Calculated properties

[HSE] sapphire (alumina), aluminum-site yttrium complexed with an aluminum monovacancy, global-minimum configuration found for each charge state (remark: not checked against measurements): transition level above valence band (-1/-3) = 1.96 eV, pressure coefficient of the transition level's height above the valence band (-1/-3) = 13 meV/GPa, pressure coefficient of the transition level's depth below the conduction band (-1/-3) = 39 meV/GPa
[DD-r2SCAN] HfZrO4 in Pc, Ta on Hf's site next to interstitial H, net spin 1 μB at charge +1 and 0 μB at charge 0, in a metastable form at charge +1 (remark: one charge is never the lowest (negative U)): mass-weighted displacement ΔQ between the charge states (+1/0) = 4.49 amu^½ Å, largest displacement of an atom between the charge states (+1/0) = 0.91 Å
[a mean-field microkinetic model on r2SCAN+rVV10//rev-vdW-DF2 (worse than guessing on published processes)] thermal TiSi2 ALD on Si-terminated C49-TiSi2(021) (a < c < b) using Ti(C6H6)2/SiH2I2 cycles, doses: 10 Pa for 2 s then 100 Pa for 10 s, with 5 s purges (remark: this model missed its lab check; growth from the precursor alone may be false; the model has no sink for the precursor's carbon, so any that stays limits growth; some by-products' volatility is assumed; no growth of TiSi2, with solid C favoured; that may be false, as this functional puts deposition too far uphill; the lack of growth may be false, as a ligand can't leave in the model): net Si growth per cycle (200 °C) = 0.00 atoms/nm², net Ti growth per cycle (200 °C) = 0.00 atoms/nm², net Si growth per cycle (300 °C) = 0.00 atoms/nm², net Ti growth per cycle (300 °C) = 0.00 atoms/nm²
[PBEsol on r2SCAN+rVV10 geometries] free-standing wurtzite (P6_3mc) ZnO(10-10) slab with 6 cation layers, 2x1 cell, bare film, Mg-doped at 1 Zn sites, cell area 34 Å², dopants in the central layers (remark: not checked against measurements): solution energy (taking up rock-salt MgO and giving off wurtzite ZnO) = 0.192 eV per Mg, magnitude of the change on doping in the vacuum-level step = 0.01 eV
[r2SCAN on HSE06 geometries] monoclinic hafnium oxide in P21/c, hafnium-site niobium complexed with nitrogen in an interstitial position, charge -1, spin 1/2, about C1 symmetry, nucleus: Hf with 7 O at 2.03 to 2.27 Å, 3.95 Å from the atom with the most spin (remark: hardly checked against measurements for such a metal; this charge is never the stable one; the isotropic part lacks core polarization): isotropic ¹⁷⁷Hf hyperfine coupling a = 6.11 MHz, axial ¹⁷⁷Hf hyperfine coupling b (A∥ = a + 2b) = 0.22 MHz
[DD-PBE0 on HSE06 geometries] zinc-blende gallium arsenide, gallium-site hafnium, charge 0, spin 1/2, about D2 symmetry, nucleus: Hf with 4 As at 2.58 to 2.59 Å, part of the defect and with the most spin: net spin on the atom (in its Voronoi cell) = 0.576 electrons
[HISS] H at an S vacancy near the interface of hexagonal BN with monolayer MoS2, d = 1.5 Å from interface 1 into ML MoS2 (remark: one site in one model; includes a wider rearrangement of the stack; a broken-symmetry spin state; not checked against measurements): binding energy (positive if bound) relative to a free H atom (charge -1 before and after) = 2.83 eV, binding energy (positive if bound) relative to a free H atom (Fermi level at the CBM of monolayer MoS2) = 2.82 eV
[r2SCAN+rVV10] zero-bias junction of FE HfO2(001) (Pca2_1) with Ti-terminated TiN(111) on both sides, 8 cation planes thick, rock-salt TiN strained to fit the film, abrupt single-domain model, polarization counted from cubic fluorite, with 1/2 O added and 1/2 H added for each outermost cation at its top interface, polarized toward the top interface, planes counted from the interface that the polarization points away from (remark: not checked against measurements): out-of-plane polar cation-anion offset in cation plane 2 = 0.27 Å, out-of-plane polar cation-anion offset in cation plane 3 = 0.28 Å, out-of-plane polar cation-anion offset in cation plane 4 = 0.28 Å, out-of-plane polar cation-anion offset in cation plane 5 = 0.29 Å, out-of-plane polar cation-anion offset in cation plane 6 = 0.29 Å, out-of-plane polar cation-anion offset in cation plane 7 = 0.29 Å
[PW6B95-D3(BJ)//ωB97X-D3(BJ)] protolytic elimination of HCl from Ru(OH)Cl3 + H2O to form Ru(OH)2Cl2 in the gas phase (remark: the same calculation in ωB97M-V missed its lab check on transition metals' reaction enthalpies): reaction enthalpy at 298 K = 18.5 kJ/mol
[PBEsol on HSE06 geometries] MgO in Fm-3m, Ti on Mg's site next to a vacancy of O, charge -1, spin 3/2, about C4v symmetry, nucleus: Mg with 5 O at 2.12 to 2.13 Å, 3.92 Å from the atom with the most spin (remark: not a gapped ground state in this method; the isotropic part lacks core polarization): isotropic ²⁵Mg hyperfine coupling a = 3.87 MHz, axial ²⁵Mg hyperfine coupling b (A∥ = a + 2b) = 0.09 MHz
[rev-vdW-DF2] reaction HCl* → Cl* + H* on Ru/Si-terminated CsCl-type RuSi(110) precovered with 8.2 Cl per nm², in-plane cell area 0.97 nm² (remark: this method missed its lab check on clean surfaces' barriers; the layer has a lower arrangement that the search missed; the surface itself rearranges; the layer rearranges into a higher form than its reference, and a lower one may exist; the search may have missed a lower arrangement of the layer; it binds differently on the clean surface): energy of the transition state less that on the clean surface, both relative to the gas = 0.56 eV
[harmonic transition-state theory on optB88-vdW//rev-vdW-DF2] Si2H6* → SiH3SiH2* + H* on Ru(0001) precovered with 11.8 F/nm², in-plane cell area 1.02 nm² (remark: the same calculation in rev-vdW-DF2 missed its lab check on clean surfaces' barriers; the barrier may be too high, as the path starts above the reactants' lowest state; any barrier to entering the layer is left out; an earlier saddle may be higher): log10 of the reaction probability per collision from the gas (300 °C, if the layer doesn't block it) = 0.0
[DD-RSH-CAM] rhombohedral bismuth telluride, tellurium-site boron, Wyckoff 6c, local environment 3 × Bi and 2 × Te, avg. neighbor distance 3.36 Å (remark: a charge may not be stable; a further charge may be stable; this method missed its lab check): highest stable charge = 5 e
[TASK on r2SCAN geometries] InAs:Ca (F-43m, N_Ca = 5.6×10²⁰ cm⁻³, 3.12% of In sites), non-SOC calculation, ordered array of charge-neutral dopants, undoped r2SCAN+rVV10 cell parameters (remark: not checked against measurements): Fermi level below the valence band edge (undoped host with as many holes in rigid bands) = 0.188 eV, density of states at the Fermi level (undoped host with as many holes in rigid bands) = 4.5e+21 per eV per cm³
[r2SCAN+rVV10] Ge(110) surface covered with adsorbed hydrogen, reaction H* + H* → H2(g) (recombinative desorption) at two top atoms that face each other across a trough (Ge-H and Ge-H), A = 1.36 nm² per surface cell: H-H distance at the transition state (a bond that the reaction forms) = 0.77 Å, Ge-H distance at the transition state (a bond that the reaction breaks, shorter of two) = 2.51 Å, Ge-H distance at the transition state (a bond that the reaction breaks, longer of two) = 2.51 Å, lower bound on the transition state's imaginary frequency = 222 cm-1
[LAK on r2SCAN geometries] low-density amorphous structure of InGaZnO4 at 5.53 grams per cubic centimetre, Zn atom (neighbours O at 1.89 and 1.92 Å; nearest metal Zn at 2.45 Å; 2.24 Å from the defect) with the most spin in its sphere at an O vacancy holding one H (charge 0; as H on metal; the missing O was bonded to 1 In and 2 Zn; nearest metals Zn at 1.5 Å, Zn at 2.2 Å, In at 2.3 Å, Ga at 3.0 Å and Zn at 3.4 Å) (remark: not checked against measurements; a learned potential made the glass; it may ionize in a larger cell; the isotropic part lacks core polarization; this form is never the stable one in HSE06): isotropic ⁶⁷Zn hyperfine coupling = 447 MHz, principal ⁶⁷Zn hyperfine value (smallest in size) = 434 MHz, principal ⁶⁷Zn hyperfine value (middle in size) = 438 MHz, principal ⁶⁷Zn hyperfine value (largest in size) = 468 MHz
[r2SCAN+rVV10] a shorted capacitor of polar (Pca21) HfO2 (111) between Ru(0001) electrodes, 6 cation planes thick, hcp Ru strained to fit the film, abrupt single-domain model, polarization counted from cubic fluorite, with 1/2 F added for each outermost cation at its top interface, polarized away from the top interface (remark: not checked against measurements): out-of-plane electric field in the film (negative if it opposes the polarization) = -1.5 MV/cm
[GGA-PBEsol] wurtzite-type AlN containing O at 6.25% of anion sites and charge-balancing cation vacancies at 2.08% of cation sites, (0001) film at 0% biaxial strain, Al47N45O3 cell, lowest unconstrained path found for polarization reversal in 48 formula units (remark: not checked against measurements): switching barrier = 81.7 meV per formula unit
[LAK on r2SCAN geometries] amorphous oxide with a metal composition of In:Ga:Zn = 2:3:1, In atom (with a share of the trapped electrons; neighbours O at 2.11, 2.14, 2.16 and 2.24 Å; nearest metal In at 2.75 Å; 4.32 Å from the defect) at interstitial H (charge -1; as a hydroxyl; nearest metals Ga at 2.5 Å, In at 2.7 Å, Ga at 2.9 Å, In at 2.9 Å and Ga at 3.1 Å) (remark: such values missed their lab check, which had only other elements; a learned potential made the glass; metals trap two of the electrons, and in HSE06 such forms are almost never as stable as charge +1): quadrupole coupling C_Q of ¹¹⁵In = -133 MHz, field-gradient asymmetry η = 0.78
[transition-state theory on HSE06-D3(BJ)//r2SCAN+rVV10 with a ωB97M-V cluster correction] OH-terminated α-cristobalite SiO2(101) with 4.9 OH nm⁻² as single silanols, reaction O-Si(SiCl3)Cl2* + H2O2 → O-Si(SiCl3)Cl(OOH)* + HCl (co-reactant's ligand exchange; following O-H* + Si2Cl6 → O-Si(SiCl3)Cl2* + HCl; the grafted Si is bonded to one O of the surface; SiCl3 = trichlorosilyl), in-plane supercell area of 1.63 nm² (remark: r2SCAN+rVV10 missed its lab check on barriers): log10 of the rate of crossing the barrier in s⁻¹ (from the gas at 1 Torr, per free site, 100 °C) = -3.9, log10 of the rate of crossing the barrier in s⁻¹ (from the gas at 1 Torr, per free site, 200 °C) = -3.0, log10 of the rate of crossing the barrier in s⁻¹ (from the gas at 1 Torr, per free site, 300 °C) = -2.4, log10 of the rate of crossing the barrier in s⁻¹ (from the gas at 1 Torr, per free site, 400 °C) = -1.9, log10 of the rate constant of crossing the barrier in s⁻¹ (from the adsorbed state, 100 °C) = 0.1, log10 of the rate constant of crossing the barrier in s⁻¹ (from the adsorbed state, 200 °C) = 2.6
[PBEsol on r2SCAN geometries] Hf_i in amorphous W50Si20N30, initially placed in the largest voids and relaxed, averaged over sites (remark: the same calculation in r2SCAN missed its lab check; a learned potential made the glass; other atoms move most in some hops; some hops end in hardly any well; the glass settled further at some sites; some hops don't start from their lowest state; single hops understate the barrier to diffusion): barrier of the easiest single hop = 1.79 eV, solution energy at the easiest hop's saddle (against bulk Hf) = -0.07 eV
[ωB97M-V/C-PCM//B3LYP-D4] aqueous cleavage of the Ge-Ge bond of GeH(GeH3)2-GeH3 (a cluster model of germanium) by HF with H3O⁺, dissociative (D) path, 3 added explicit waters, 1 M preassembled etchant (remark: this method missed its lab check): Gibbs energy of the first transition state relative to the separated reactants (Ge-Ge breaks and 2 H transfers, 25 °C) = 201.5 kJ/mol, Gibbs energy of the intermediate relative to the separated reactants (with the bond broken and nothing in its place, 25 °C) = 161.3 kJ/mol, Gibbs energy of the product complex relative to the separated reactants (25 °C) = 48.7 kJ/mol
[DD-r2SCAN + one-dimensional multiphonon theory with HSE06 coupling] C in Fd-3m, W on C's site, net spin 0 μB at charge -2 and 1 μB at charge -3 (remark: an unsure charge correction; the repulsion is overstated; depends on where the coupling is taken; such values missed their lab check badly, and real capture can be far faster): direct multiphonon capture cross-section at 300 K (electron capture at charge -2) = 2.4e-22 cm²
[r²SCAN] GaP (F-43m) with C on 6.25% of the P sites (1.5×10²¹ cm⁻³), periodic array of neutral dopants, at the undoped r2SCAN lattice, no spin-orbit coupling (remark: not checked against measurements): number of free holes per dopant = 1
[harmonic transition-state theory on RPBE//rev-vdW-DF2] the reaction NH2* → NH* + H* on Al/Cu-terminated θ-CuAl2(101): log10 of the forward rate constant in s⁻¹ (200 °C) = -0.9, log10 of the forward rate constant in s⁻¹ (300 °C) = 1.5, log10 of the forward rate constant in s⁻¹ (400 °C) = 3.2, log10 of the backward rate constant in s⁻¹ (300 °C, per site at unit coverages) = 1.7
[r²SCAN] Fe at the Mo/β-Si3N4 coincidence phase boundary, (110) plane of Mo against (0001) plane of β-Si3N4, one solute per 1.05 nm² of interface, lattice-matched at 15:2 surface cells with a 19.5° twist, mismatch strain of 3.6% and 1.5% taken up by Si3N4 (remark: this method missed its lab check; an idealized interface, with no sites tried inside the Si3N4; the fracture surfaces are metastable): Rice-Wang change in the work of separation per solute atom (negative if embrittling) (solute on the Mo fracture surface) = 0.42 eV, change in the work of separation per area (solute on the Mo fracture surface) = 0.06 J/m²
[r²SCAN] non-crystalline In-Zn oxide of metal composition In:Zn = 1:2, O atom (bonded to 5 Zn; 2.77 Å from the defect) at an O vacancy holding one H (charge +1; as H on metal; the missing O was bonded to 4 Zn; nearest metals Zn at 1.8 Å, Zn at 1.8 Å, Zn at 2.0 Å, Zn at 2.4 Å and Zn at 3.1 Å) (remark: not checked against measurements; a learned potential made the glass; without the cell's charged background, about 0.2 eV higher per unit of positive charge; with the core hole its sign may differ): initial-state O 1s binding-energy shift (relative to its element's mean in the defect-free film) = 0.07 eV, initial-state O 1s binding-energy shift (relative to the same atom without the defect) = 0.14 eV
[a mean-field microkinetic model on r2SCAN+rVV10//rev-vdW-DF2 (worse than guessing on published processes)] thermal ALD of Cu on Cu(111) from Cu(dmap)2, then Al(CH3)3, doses: 10 Pa for 2 s then 100 Pa for 10 s, with 5 s purges, dmap: 1-dimethylamino-2-propoxide (remark: this model missed its lab check; deposition by the precursor itself is probably false at low temperatures; the precursor already loosens a ligand as it lands; the model has no sink for the precursor's carbon, so any that stays limits growth; unlimited, CVD-like growth from an endless supply of gas, with solid Cu9Al4 favoured): net Cu growth per cycle (300 °C) = 82000 atoms/nm²
[rev-vdW-DF2] dissociation of adsorbed Cp into cyclo[CCHCHCHCH]* and H* on the Al/Ru-terminated RuAl(110) surface: C-H distance in the transition state (breaking bond) = 1.59 Å, magnitude of the transition state's imaginary frequency (rigid slab) = 828 cm-1, net Bader charge on the adsorbate in the transition state = -0.49 e, zero-point correction to the forward barrier = -0.13 eV
[r2SCAN+rVV10] TiO2(110) (rutile, initially clean) following 1:2 O-to-Br exchange of 5.2 O/nm², reaction O(surface) + Br2(g) → 2 Br(surface) + 1/2 O2(g), surface area of 1.15 nm² per cell (remark: not checked against measurements; a rebuilt layer, which a real surface needn't reach; sensitive to the slab's thickness): mean reaction energy (from zero up to this coverage) = 0.88 eV
[r2SCAN + defect scattering theory] Pt2Al3 intermetallic in P-3m1, N at a vacancy of Pt near Pt on Al's site, replacing one 1a Al atom (remark: not checked against measurements): residual resistivity in the dilute limit (averaged over directions) = 58.8 μΩ cm per at.%, residual resistivity in the dilute limit (along a) = 41.4 μΩ cm per at.%, residual resistivity in the dilute limit (along c) = 93.6 μΩ cm per at.%
[r2SCAN on HSE06 geometries] m-zirconia, zirconium-site tantalum complexed with zirconium-site yttrium, charge +1, spin 1/2, about C1 symmetry, nucleus: O with 3 Zr at 2.06 to 2.16 Å, 2.69 Å from the atom with the most spin: quadrupole coupling eQVzz/h of ¹⁷O = -0.66 MHz, net spin on the atom (in its Voronoi cell) = 0.044 electrons